According to RPBE//rev-vdW-DF2, an adlayer of Cp on Mo(111) (1.55 nm² cell) (remark: not checked against measurements; at best metastable in rev-vdW-DF2; a forced packing, past saturation) has an E_f per adsorbate at 5.8 nm⁻² (average, referenced to CH4(g) and H2(g)) of 7.22 eV.
According to optB88-vdW//rev-vdW-DF2, NH adlayer on the Ru(10-11) surface (surface cell area 0.93 nm²) has an E_f per adsorbate at 1.1 nm⁻² (average, referenced to NH3(g) and H2(g)) of -0.95 eV, an E_f per adsorbate at 4.3 nm⁻² (average, referenced to NH3(g) and H2(g)) of -0.86 eV, an E_f per adsorbate at 7.6 nm⁻² (average, referenced to NH3(g) and H2(g)) of -0.72 eV, an E_f per adsorbate at 9.7 nm⁻² (average, referenced to NH3(g) and H2(g)) of -0.56 eV, an E_f per adsorbate at 10.8 nm⁻² (average, referenced to NH3(g) and H2(g)) of -0.45 eV and an E_f per adsorbate at 11.9 nm⁻² (average, referenced to NH3(g) and H2(g)) of -0.27 eV.
At the rev-vdW-DF2 level, CH3O adlayer on Si-terminated C54-TiSi2(111) (surface cell area 1.36 nm²) (remark: not checked against measurements) shows a mean energy of formation per adspecies at a surface density of 0.7 nm⁻², relative to CH4(g), H2O(g) and H2(g) of 0.12 eV.